DFT (r2SCAN) gives EuIr4In2Ge4 [I-42m] a number of electrons in occupied 4p states per Ge atom of 2.7 and a band center ε_4p − E_VBM of occupied Ge states of -3.90 eV.
r²SCAN+rVV10 gives Cs₂KUTe₄ [P2/m, No. 10] a number of electrons in occupied 5p states per Cs atom of 6.0, a band center ε_5p − E_VBM of occupied Cs states of -8.74 eV, a number of electrons in occupied 3p states per K atom of 6.0, a band center ε_3p − E_VBM of occupied K states of -13.31 eV, a number of electrons in occupied 6d states per U atom of 2.6 and a number of electrons in occupied 5f states per U atom of 2.9.